Ge4SSe3 in P-1
functional: rev-vdW-DF2
E − E(Pm ordering): -0.653 meV/atom

TaSbO$_{5}$ in P1, no. 1, P1 site ordering, fraction of unlike pairs = 67%
functional: GGA-PBE
remark: doubtful: it includes the strain energy of another functional's geometry
E − E(Pm ordering): -14.14 meV/atom